Calculated properties

Q: What does r2SCAN give for tetragonal HfTiMnRh (P4mm, no. 99)?
A: The density of states at the Fermi level with spin-orbit coupling is 0.19 per eV per atom and the E_coh (SOC) is 5.33 eV/atom.

Task: estimate the r2SCAN result for tetragonal Y2Ni2Pt5Cu (P4/mbm, no. 127).
Answer: density of states at the Fermi level with spin-orbit coupling 0.52 per eV per atom and E_coh (SOC) 5.42 eV/atom

Q: What does r2SCAN+rVV10 give for rhombohedral SrYBi2 (R-3m, no. 166)?
A: The density of states at the Fermi level with spin-orbit coupling is 0.51 per eV per atom.

Q: What does r2SCAN give for α-PdBi2 (C2/m, no. 12)?
A: The density of states at the Fermi level with spin-orbit coupling is 0.38 per eV per atom.

Task: estimate the r2SCAN+rVV10 result for monoclinic TaTe2Br2 (C2/m, no. 12).
Answer: density of states at the Fermi level with spin-orbit coupling 0.10 per eV per atom

Q: What does r2SCAN give for monoclinic Au5Ge (C2, no. 5)?
A: The density of states at the Fermi level with spin-orbit coupling is 0.28 per eV per atom.

Task: estimate the r2SCAN result for orthorhombic Mg3Pt2Ge2 (Pbcm, no. 57).
Answer: density of states at the Fermi level with spin-orbit coupling 0.23 per eV per atom

Q: What does r2SCAN give for TiPtAl (P63/mmc)?
A: The density of states at the Fermi level with spin-orbit coupling is 0.36 per eV per atom and the E_coh (SOC) is 5.42 eV/atom.

Task: estimate the r2SCAN result for cubic Rh2AgSn (Fm-3m, no. 225).
Answer: density of states at the Fermi level with spin-orbit coupling 0.40 per eV per atom

Q: What does r2SCAN give for RbPtIrO6 (P312)?
A: The density of states at the Fermi level with spin-orbit coupling is 0.07 per eV per atom and the E_coh (SOC) is 4.13 eV/atom.

Q: What does r2SCAN give for NbFeSn (F-43m)?
A: The density of states at the Fermi level with spin-orbit coupling is 0.35 per eV per atom.

Task: estimate the r2SCAN+rVV10 result for monoclinic Ba6AsTe2I3 (C2/m, no. 12).
Answer: density of states at the Fermi level with spin-orbit coupling 0.39 per eV per atom

Task: estimate the r2SCAN result for tetragonal ordered Hf0.75Ti0.25Rh (P4/mmm, no. 123).
Answer: density of states at the Fermi level with spin-orbit coupling 0.89 per eV per atom and E_coh (SOC) 6.31 eV/atom

Q: What does r2SCAN give for ScZrAu2 (P4/mmm)?
A: The density of states at the Fermi level with spin-orbit coupling is 0.64 per eV per atom.

Task: estimate the r2SCAN result for monoclinic Pd2Ag3Au2 (C2/m, no. 12).
Answer: density of states at the Fermi level with spin-orbit coupling 0.29 per eV per atom

Task: estimate the r2SCAN result for tetragonal La5Ga2Sn (I4/mcm, no. 140).
Answer: density of states at the Fermi level with spin-orbit coupling 0.63 per eV per atom